According to r²SCAN, LaPd2SbP (P4/nmm) has a ΔEf of -1.04 eV per atom. According to r²SCAN, La6PdGa3 (Pnnm) has a ΔEf of -0.52 eV per atom. At the r²SCAN level, HfNb3Cr8 (P3m1, No. 156) shows a ΔEf of 0.14 eV per atom. At the r²SCAN+U level, CoGa2IrO8 (Cmmm) shows a ΔEf of -1.35 eV per atom. At the r²SCAN+rVV10 level, Mg2CdBr6·12H2O (R-3, No. 148) shows a ΔEf of -1.21 eV per atom. According to r²SCAN, NaOs(PO4)2 (C2/m) has a ΔEf of -1.96 eV per atom. According to r²SCAN, CsK2TaO4 (I-42m, No. 121) has a ΔEf of -2.44 eV per atom. At the r²SCAN level, Sc3CrGa3Ge2 (P-62m) shows a ΔEf of -0.60 eV per atom.